WReSeTe3 (space group Pm) by PBE+D3(BJ) → mean distance d_avg of the 8 nearest atoms from the Re site 2.734 angstrom